Calculated properties

Q: What does DFT-r2SCAN give for Na6PtF12 in P-1, No. 2?
A: The mean Bader charge (Na) is 0.91 e, the mean Bader charge (Pt) is 2.02 e and the mean Bader charge (F) is -0.62 e.

Task: estimate the r²SCAN shifted to the HSE06 gap result for Pm6CrSi2S14 in P1 (remark: 4f levels left out).
Answer: calculated onset above band gap 0.07 eV, onset of direct absorption at 10 per μm 4.11 eV, direct absorption at 589 nm 0.87 per μm and efficiency of an ideal solar cell 0.5 μm thick by direct absorption 22.3 %